Crystal; Symmetry; System; Functional; Formation energy of interstitial H⁺ at the valence-band top [eV]; Defect's formation energy in mid-gap, under the growth that favours it [eV]
ErCsS2; R-3m; H interstitial (H_i); the study of a defect (r2SCAN+rVV10, against HSE06's band edges); 0.07; 1.57